First-principles data

Compound & Case & Method & Remark & Result \\
\hline
Cl_O defect in amorphous Ga$_2$O$_3$ & averaged over sites & HISS & a learned potential made the glass; not checked against measurements & energy of reaction of ½Cl$_2$ with the oxygen vacancy of charge 0 to give a filled site of charge +1 (Fermi level at the bottom of the conduction band, negative if energetically favourable) -0.25 eV \\
Cl on O's site in amorphous Ga-Zn oxide (Ga:Zn = 2:1) & at an O site originally bonded to Ga at 1.83 Å, Ga at 1.84 Å, Zn at 2.02 Å & r²SCAN & a learned potential made the glass; not checked against measurements; one site in one model; includes a lasting rearrangement of the glass & energy of reaction of ½Cl$_2$ with the oxygen vacancy of charge 0 to give a filled site of charge +1 (Fermi level at the bottom of the conduction band, negative if energetically favourable) -2.17 eV; energy of reaction of ½Cl$_2$ with the oxygen vacancy of charge +2 to give a filled site of charge +1 (Fermi level at the bottom of the conduction band, negative if energetically favourable) -3.05 eV \\
substitutional N on the O site in amorphous Ga-Zn-O (Ga:Zn = 1:5) & at an O position whose bonds to Zn were 1.93, 1.95, 1.95 and 2.02 Å long before the defect was created & HISS & a learned potential made the glass; not checked against measurements, and a related check on crystals missed; one site in one model & energy of reaction of ½N$_2$ with the oxygen vacancy of charge +2 to give a filled site of charge -1 (Fermi level at the bottom of the conduction band, negative if energetically favourable) -3.31 eV \\